Relaxed structures from a DFT study of Li on Zn's site next to Mg on Zn's site in InGaZnO4 (P2/m); Ga and Zn ordered in rows

They can include metastable forms, forms that only their symmetry keeps from distorting, and reference structures, such as a clean host or a free molecule. Many lattices were held, and may come from another functional. Learned potentials proposed many of the starting structures, and made any amorphous part.

A supercell with the defect (24 Ga, 24 In, 1 Li, 1 Mg, 96 O and 22 Zn atoms, net moment 1 μB), relaxed in HSE06:
168
Lattice="-6.6269 -7.6318 8.5523 -6.6422 7.5823 -8.6074 -3.3892 -9.5682 -8.6349" pbc="T T T"
O -9.97 -1.872 -14.944
O -13.353 -5.813 -12.836
O -6.703 -5.782 -12.801
O -8.372 -2.907 -12.823
O -9.993 -5.788 -12.697
O -11.636 -2.908 -12.748
O -10.006 -0.045 -12.681
O -8.316 2.781 -12.671
In -11.677 -4.833 -11.751
In -8.356 -4.823 -11.713
In -10.013 -2 -11.651
In -6.702 -1.96 -11.705
In -8.323 0.905 -11.576
O -11.703 -6.747 -10.718
O -6.72 -3.878 -10.687
O -8.355 -1.042 -10.656
O -8.355 -6.729 -10.567
O -10.013 -3.895 -10.572
Ga -14.926 -6.723 -8.69
Zn -11.656 -6.73 -8.738
Zn -5.092 -6.707 -8.691
Zn -6.69 -3.862 -8.705
Zn -8.333 -1.021 -8.668
Ga -13.372 -9.621 -8.643
Ga -8.371 -6.737 -8.629
Ga -10.017 -3.885 -8.626
Ga -5.033 -1.004 -8.605
Ga -6.674 1.858 -8.577
O -13.365 -7.72 -8.436
O -6.766 -7.718 -8.406
O -8.404 -4.854 -8.417
O -10.057 -2.007 -8.43
O -6.721 3.738 -8.378
O -9.968 -7.654 -8.324
O -11.619 -4.801 -8.322
O -4.981 -4.784 -8.292
O -6.622 -1.937 -8.285
O -8.272 0.922 -8.304
O -15.126 -6.82 -6.587
O -13.367 -9.602 -6.474
O -8.391 -6.744 -6.458
O -10.039 -3.89 -6.461
O -11.688 -1.046 -6.471
O -6.752 -9.597 -6.426
O -9.959 -9.546 -6.372
O -11.608 -6.691 -6.357
O -4.907 -6.712 -6.403
O -13.256 -3.855 -6.352
O -3.399 -3.872 -6.442
O -5.044 -1.021 -6.432
O -6.697 1.829 -6.439
O -8.346 4.689 -6.388
Ga -14.99 -10.518 -6.26
O -6.602 -3.834 -6.328
O -8.261 -0.976 -6.342
O -9.909 1.878 -6.349
O -4.93 4.776 -6.291
Ga -8.347 -10.52 -6.172
Mg -5.02 -10.505 -6.179
Ga -9.994 -7.667 -6.165
Ga -11.637 -4.812 -6.159
Zn -11.674 -10.54 -6.104
Zn -13.333 -7.677 -6.112
Zn -6.688 -7.67 -6.073
Zn -8.332 -4.808 -6.07
Ga -4.991 -4.805 -6.137
Ga -6.642 -1.947 -6.135
Ga -8.295 0.907 -6.134
Zn -6.642 3.774 -6.053
Zn -9.984 -1.957 -6.048
Zn -3.34 -1.931 -6.032
Zn -4.989 0.916 -6.042
Ga -3.366 -7.665 -5.917
O -8.365 -10.527 -4.223
O -10.001 -7.674 -4.222
O -11.644 -4.817 -4.216
O -5.003 -4.827 -4.197
O -13.295 -1.97 -4.218
O -6.658 -1.944 -4.192
O -8.3 0.905 -4.196
O -10 -13.398 -4.111
O -11.639 -10.527 -4.114
O -13.323 -7.648 -4.123
O -6.633 -7.622 -4.086
O -8.308 -4.79 -4.083
O -9.963 -1.93 -4.068
O -11.591 0.913 -4.087
O -4.965 0.932 -4.055
O -3.307 -1.916 -4.047
In -11.669 -12.449 -3.125
In -8.353 -12.431 -3.13
In -10.002 -9.578 -3.097
In -6.674 -9.569 -3.137
In -11.651 -6.723 -3.113
In -8.335 -6.711 -3.096
In -13.297 -3.867 -3.112
In -9.983 -3.853 -3.076
In -6.663 -3.845 -3.084
In -3.339 -3.835 -3.065
In -8.311 -0.992 -3.066
In -4.988 -0.983 -3.057
In -9.948 1.859 -3.092
In -6.635 1.873 -3.059
In -3.323 1.883 -3.051
In -5.031 -6.69 -2.983
In -11.642 -0.992 -3.045
In -1.661 -0.959 -3.018
O -11.695 -14.365 -2.114
O -6.701 -11.483 -2.124
O -8.345 -8.632 -2.109
O -10.007 -5.779 -2.096
O -11.659 -2.926 -2.085
O -5.02 -2.907 -2.069
O -6.665 -0.045 -2.063
O -8.338 -14.326 -1.998
O -10 -11.493 -1.987
O -11.663 -8.627 -1.998
O -13.286 -5.764 -1.973
O -3.371 -5.728 -2.027
O -8.31 -2.896 -1.955
O -5.028 -8.623 -1.948
O -6.682 -5.738 -1.944
O -1.678 -2.881 -1.93
O -9.954 -0.03 -1.95
O -3.326 -0.019 -1.924
Zn -6.664 -11.454 -0.143
Zn -8.329 -8.615 -0.119
Zn -9.983 -5.755 -0.109
Zn -11.637 -2.872 -0.098
Zn -4.992 -2.881 -0.079
Li -13.268 -0.154 -0.146
Zn -6.64 -0.029 -0.075
O -9.926 -15.286 -0.015
Ga -10.008 -11.487 -0.048
Ga -5.03 -8.618 -0.002
Ga -6.682 -5.752 0.005
Zn -3.344 -5.731 -0.038
Ga -8.326 -2.897 -0.011
Ga -1.686 -2.86 0.015
Ga -3.314 -0.042 0.017
O -10.048 -9.608 0.143
O -8.379 -12.445 0.162
O -11.694 -6.759 0.16
O -5.069 -6.733 0.173
O -6.712 -3.869 0.196
O -8.358 -1.016 0.19
O -6.631 -9.539 0.293
O -8.28 -6.682 0.287
O -9.927 -3.82 0.285
O -3.284 -3.79 0.331
O -11.562 -0.962 0.32
O -1.736 -1.011 0.289
O -4.931 -0.944 0.317
O -6.694 -5.773 2.141
O -8.344 -2.91 2.148
O -8.257 -8.574 2.24
O -9.908 -5.714 2.24
O -4.921 -2.837 2.279
Ga -8.299 -6.692 2.444
Ga -9.948 -3.829 2.438
Zn -8.328 -12.432 2.501
Ga -6.649 -9.55 2.451
Zn -4.988 -6.692 2.544
Zn -6.637 -3.829 2.534
Ga -3.3 -3.811 2.461
O -8.31 -6.693 4.382
In -6.635 -5.754 5.513
O -6.663 -7.635 6.526
